Computed values

* MgSc2In [P4/mmm, #123]: GGA-PBEsol density of states within about 0.2 eV of the Fermi level 0.885 states/eV per atom, mean Fermi velocity 2.648 10⁵ m/s, shear modulus (Hill average) 38.54 GPa, Young's modulus (Hill average) 96.29 GPa, elastic constant C11 114.2 GPa, elastic constant C12 19.14 GPa
* K2CaSnO4 [P2/m, #10]: mBEEF mean electron mass 0.39 m_e
* NaLiS [P42/mmc, #131]: GGA-PBEsol (remark: without LO-TO splitting) top optical phonon 363 cm-1
* RbClF6 [R-3m, #166]: r²SCAN lowest optical phonon at the zone centre (negative if imaginary) -38.67 cm⁻¹, mean electronic relative permittivity 2.392, long-wavelength refractive index (mean over directions) 1.547, birefringence (extraordinary less ordinary index) 0.031